Simulation summary

tetragonal Hf1 La1 Na1 O6 Sn1 in I-4
functional: DFT (LDA)
remark: doubtful: it includes the strain energy of another functional's geometry
energy of mixing from NaLaHf2O6 and NaLaSn2O6 in the I-42m structure: -11.77 meV/atom